First-principles data

Formula & Symmetry & Case & Method & Remark & Result \\
\hline
VTaO4 & P21/c & - & PBEsol & - & near-Fermi-level density of states (DOS, window half-width ≈ 0.4 eV) 0.374 states/eV per atom; spin polarisation of the electronic states near the Fermi level 92.57 %; maximum atom-resolved spin moment 1.511 μB \\
AuBi$_2$Sb & R$\bar{3}$m & neutral missing antimony atom, 28-atom host supercell & PBEsol & - & near-Fermi-level density of states (DOS, window half-width ≈ 0.4 eV) 0.477 states/eV per atom \\
SbN2Te2 & P-1 & - & rVV10 & doubtful: a reported test of magnetic order or of stability may not show what is said of it & near-Fermi-level density of states (DOS, window half-width ≈ 0.4 eV) 0.485 states/eV per atom \\
D88 Si$_3$Zr$_5$ & - & iridium-on-zirconium substitution (8-fold site), on 1 of 20 sublattice sites & BLYP & - & near-Fermi-level density of states (DOS, window half-width ≈ 0.4 eV) 0.627 states/eV per atom \\
Zr4TaNb3N8 & Amm2 & - & r²SCAN & - & near-Fermi-level density of states (DOS, window half-width ≈ 0.4 eV) 0.389 states/eV per atom \\
In7Al & Fm-3m & neutral In vacancy (next to 2 Al and 10 In), 32-atom cell & WC & doubtful & near-Fermi-level density of states (DOS, window half-width ≈ 0.4 eV) 0.558 states/eV per atom \\
As$_3$Sn$_3$Y$_{10}$ & P$\bar{6}$2m & neutral tin-on-arsenic antisite, 32-atom host supercell & r²SCAN & - & near-Fermi-level density of states (DOS, window half-width ≈ 0.4 eV) 0.641 states/eV per atom \\
CuIn$_2$Pd$_9$ & P4/mmm & neutral missing palladium atom (site 1 of 4), 24-atom host supercell & WC & - & near-Fermi-level density of states (DOS, window half-width ≈ 0.4 eV) 0.791 states/eV per atom \\
Ag$_2$Au$_{10}$Ca & P$\bar{1}$ & - & optB88-vdW & doubtful & near-Fermi-level density of states (DOS, window half-width ≈ 0.4 eV) 0.255 states/eV per atom \\
Pd3Te4 & C2/m & neutral Pd vacancy (8-fold site), 28-atom cell & HSE06 & - & near-Fermi-level density of states (DOS, window half-width ≈ 0.4 eV) 0.434 states/eV per atom \\
AlC$_2$Ta$_3$ MAX phase & - & silicon-on-carbon substitution, on 1 of 16 sublattice sites & HSE06 & - & near-Fermi-level density of states (DOS, window half-width ≈ 0.4 eV) 0.148 states/eV per atom \\
GaRh$_2$SiY & P4/nmm & hafnium-on-yttrium substitution, on 1 of 8 sublattice sites & vdW-DF3-opt2 & - & near-Fermi-level density of states (DOS, window half-width ≈ 0.4 eV) 0.472 states/eV per atom \\
DyPd2In & Fm-3m & - & r²SCAN & - & near-Fermi-level density of states (DOS, window half-width ≈ 0.4 eV) 1.453 states/eV per atom; spin polarisation of the electronic states near the Fermi level -66.25 %; maximum atom-resolved spin moment 4.844 μB \\
rock-salt HfN & Fm$\bar{3}$m & - & HSE06 & - & near-Fermi-level density of states (DOS, window half-width ≈ 0.4 eV) 0.262 states/eV per atom \\
HfN$_4$NbTi$_2$ & Cmmm & sulfur-on-nitrogen substitution (next to 2 Hf, 2 Nb and 2 Ti), on 1 of 16 sublattice sites & PBEsol & - & near-Fermi-level density of states (DOS, window half-width ≈ 0.4 eV) 0.388 states/eV per atom \\
ordered Hf$_{0.6}$Ti$_{0.4}$N & I4/mmm & lead-on-hafnium substitution (site 2 of 2), on 1 of 15 sublattice sites & GAM & - & near-Fermi-level density of states (DOS, window half-width ≈ 0.4 eV) 0.408 states/eV per atom \\